Simulation summary

Formula; Symmetry; Theory; Result
AgInMo2O8; C2; DFT (r2SCAN); "occupation n_4d per Mo atom 3.4; occupied Mo 4d band centre relative to EF -6.12 eV; occupation n_2p per O atom 4.8; occupied O 2p band centre relative to EF -4.56 eV"
CrTeSe; C2/m; r2SCAN+rVV10; "occupation n_3d per Cr atom 4.9; occupied Cr 3d band centre relative to EF -1.84 eV; occupation n_5s per Te atom 1.8; occupied Te 5s band centre relative to EF -10.88 eV; occupation n_5p per Te atom 4.2; occupied Te 5p band centre relative to EF -2.44 eV"
AgPtBr2F4; C2/m; DFT (r2SCAN); "occupation n_2p per F atom 5.6; occupied F 2p band centre relative to EF -3.81 eV"
BaCa3Zn4; P4/mmm; DFT (r2SCAN); "occupation n_5p per Ba atom 6.0; occupied Ba 5p band centre relative to EF -13.70 eV; occupation n_3d per Zn atom 10; occupied Zn 3d band centre relative to EF -7.17 eV"